SCAN predicts that calcium hydride fluoride (CaHF) in Pmc2₁, orthorhombic (remark: doubtful: it includes the strain energy of another functional's geometry) has an energy of mixing from CaF2 and CaH2 in the Pnma structure of 23.12 meV/atom.
HSE06 gives Ca₄H₃F₅ in Pm, monoclinic an energy of mixing from CaF2 and CaH2 in the Pnma structure of 24.75 meV/atom.